compound  space group  system  method  result
Ca4Mg2As2BiSb  Cm  uniaxial strain ε = -0.5% along [001]  SevenNet-0 (machine-learned potential)  volume per atom 29 Å³ per atom
HfTi3Co2Au2  Cm  at 10 GPa  DFT (r2SCAN)  volume per atom 15 Å³ per atom
AgAuCdSiSe4  I-4  -  optB88-vdW  volume per atom 27 Å³ per atom
CoAgSn6  R-3  -  BEEF-vdW  ΔE_f 0.1 eV/atom